Task: estimate the RPBE result for a (110) slab of zircon (ZrSiO4) (thickness t = 9.4 Å).
Answer: E_vac − E_VBM 7.58 eV

Q: What does r²SCAN give for a (100) slab of Te8Se in No. 5 (thickness t = 14.8 Å) (remark: doubtful: it includes the strain energy of another functional's geometry)?
A: The surface energy σ is 0.08 J m⁻².

Task: estimate the PBEsol result for Zn-site Ni (Ni_Zn) (site 1 of 2) in ordered Mg0.25Zn0.75O in No. 121 (1-in-12 replacement).
Answer: net spin magnetisation per cell 2.074 μB and maximum atom-resolved spin moment 1.477 μB

Task: estimate the HSE03 result for a (11-20) slab of GaAlNP in No. 156 (thickness t = 7.0 Å).
Answer: theoretical energy gap 1.88 eV

Task: estimate the PBE result for the (0001) surface of Ni3S2 in R32 (9.3 Å film).
Answer: DOS within ~0.2 eV of E_F 0.878 states/eV per atom

Task: estimate the HSE06 result for AsSb3Se6 in No. 8 (remark: doubtful: the gap is so narrow that the bands may be crossed or inverted).
Answer: theoretical energy gap 0.09 eV

Task: estimate the PET-MAD-S 1.6 (machine-learned potential) result for a neutral vacancy on the Ge sublattice (V_Ge) (site 1 of 2) in SnGe2Te3 in No. 8 (24-atom supercell, elemental reference states).
Answer: E_f -0.08 eV

Q: What does PBEsol give for CoNiTi2O6 in No. 146 (remark: not the ground state)?
A: The net magnetization is 0.50 μ_B/atom.

Task: estimate the PBEsol result for ordered Ga0.5Al0.5P0.5Sb0.5 in No. 160.
Answer: volume 24.5 Å3/atom

Q: What does r²SCAN give for a (11-20) slab of InAl2AsSb2 in No. 156 (thickness t = 8.7 Å)?
A: The CBM depth below vacuum is 3.98 eV.

Q: What does PBEsol give for AlIn2GaO6 in R3?
A: The Hill-averaged shear modulus G_H is 82.32 GPa, the Young's modulus (Voigt–Reuss–Hill average) is 216.4 GPa, the C11 is 339.4 GPa, the C12 is 167.7 GPa, the C13 is 120.8 GPa and the C33 is 275.4 GPa.

Q: What does r²SCAN give for ordered Mg0.5Zn0.5Te in No. 156?
A: The volume is 31.2 Å3/atom.

Task: estimate the r²SCAN result for a neutral vacancy on the Sn sublattice (V_Sn) in half-Heusler TiPtSn (24-atom supercell).
Answer: average outward displacement of the defect's nearest neighbors 0.005 Å and maximum displacement of a host atom from its unrelaxed position 0.025 Å

Q: What does PBE give for Hf2Ta3C5 in No. 71?
A: The DOS within ~0.4 eV of E_F is 0.264 states/eV per atom.

Q: What does MACE-MPA-0 (machine-learned potential) give for a neutral vacancy on the Ti sublattice (V_Ti) (site 3 of 3) in Ti3Hf2C2N3 in No. 160 (40-atom supercell, elemental reference states)?
A: The E_f is 5.60 eV.

Q: What does RPBE give for a neutral vacancy on the Ge sublattice (V_Ge) (site 2 of 2) in ordered Ge2.5Si0.5N4 in No. 82 (28-atom supercell, elemental reference states) (remark: doubtful: it includes the strain energy of another functional's geometry)?
A: The E_f is 7.16 eV.

Q: What does r²SCAN+rVV10 give for an ultrathin sheet of BiSbTe3 in No. 160 (layer number N = 1) (remark: doubtful)?
A: The CBM depth below vacuum is 4.16 eV.

Task: estimate the PBEsol result for a (10-10) slab of NiZnSn2 in No. 164 (thickness t = 14.4 Å).
Answer: DOS within ~0.2 eV of E_F 0.437 states/eV per atom

Task: estimate the PBE+D3(BJ) result for an ultrathin sheet of 1T-titanium(IV) selenide in No. 164 (layer number N = 1).
Answer: DOS within ~0.2 eV of E_F 0.305 states/eV per atom

Q: What does WC give for an ultrathin sheet of Sc2F3Br3 (remark: doubtful)?
A: The E_vac − E_VBM is 6.22 eV.

Task: estimate the PBE0 result for a neutral vacancy on the Sb sublattice (V_Sb) in trisodium antimonide (Na3Sb) in No. 63 (biaxial ε_∥ = -1.2% on (11-20), 32 atoms/cell).
Answer: maximum atom-resolved spin moment 0.015 μB

Q: What does PBEsol give for a neutral vacancy on the Sn sublattice (V_Sn) (site 2 of 2) in ordered Sn0.5Ge0.25Si0.25O2 in No. 35 (24-atom supercell)?
A: The average outward displacement of the defect's nearest neighbors is 0.065 Å and the maximum displacement of a host atom from its unrelaxed position is 0.109 Å.

Task: estimate the HSE06 result for S-site As (As_S) in a sheet of germanium(II) sulfide (GeS) (1-in-16 replacement).
Answer: CBM depth below vacuum 4.85 eV

Q: What does PBEsol+D3(BJ) give for a (11-20) slab of wurtzite aluminum monophosphide (thickness t = 3.9 Å)?
A: The CBM depth below vacuum is 3.83 eV.